Computed values

HSE06 on r²SCAN geometries predicts that a Ga atom (bonded to 4 O; 3.51 Å from the defect) at an O vacancy holding one H (charge -1; as H on metal; the missing O was bonded to 2 Ga and 1 Zn; nearest metals Zn at 1.7 Å, Ga at 1.7 Å, Ga at 2.9 Å, Ga at 3.5 Å and In at 3.8 Å) in amorphous InGaZnO4 of low density (4.75 g/cm³) (remark: such values missed their lab check; a learned potential made the glass; metals trap two of the electrons, and in HSE06 such forms are almost never as stable as charge +1) has a ⁷¹Ga QCC (C_Q) of 10.9 MHz.